Heusler DyPd2Sn
functional: DFT-r2SCAN
Fermi-surface variation of the superconducting energy gap Δ calculated with r2SCAN: 47 %
coherence length ξ of the defect-free superconductor calculated with the r2SCAN functional: 44 nm
λL (clean limit): 70 nm
electron–phonon coupling constant times mean square phonon energy in r2SCAN: 58 meV²
logarithmic average phonon frequency ω_log in r2SCAN: 4.3 meV

tetragonal TaNb6Al (I4/mmm, No. 139)
functional: DFT-r2SCAN
Fermi-surface variation of the superconducting energy gap Δ calculated with r2SCAN: 20 %
coherence length ξ of the defect-free superconductor calculated with the r2SCAN functional: 27 nm
clean-limit London penetration depth (r2SCAN): 52 nm
electron–phonon coupling constant times mean square phonon energy in r2SCAN: 296 meV²
logarithmic average phonon frequency ω_log in r2SCAN: 15.0 meV
Jd (clean limit): 138 MA/cm²

hexagonal Nb2B2C (P-6m2, No. 187)
functional: DFT-r2SCAN
Fermi-surface variation of the superconducting energy gap Δ calculated with r2SCAN: 71 %
coherence length ξ of the defect-free superconductor calculated with the r2SCAN functional: 42 nm
clean-limit London penetration depth (r2SCAN): 63 nm
electron–phonon coupling constant times mean square phonon energy in r2SCAN: 1150 meV²
logarithmic average phonon frequency ω_log in r2SCAN: 28.8 meV
Bc(0 K): 96 mT

Mo2Tc (I4/mmm)
functional: DFT-r2SCAN
Fermi-surface variation of the superconducting energy gap Δ calculated with r2SCAN: 48 %
coherence length ξ of the defect-free superconductor calculated with the r2SCAN functional: 24 nm
clean-limit London penetration depth (r2SCAN): 33 nm
electron–phonon coupling constant times mean square phonon energy in r2SCAN: 420 meV²
logarithmic average phonon frequency ω_log in r2SCAN: 17.3 meV